Simulation summary

V_O–H complex near the m-HfO₂(001)/a-SiO₂ interface, distance to interface 2 = 0.5 Å, in m-HfO₂ | r2SCAN (remark: one site in one model; a metastable level in HSE06; the same calculation in HSE06 missed its lab check) | (+1/0) charge transition level above the VBM of monoclinic HfO₂: 3.73 eV | (0/-1) charge transition level above the VBM of monoclinic HfO₂: 3.26 eV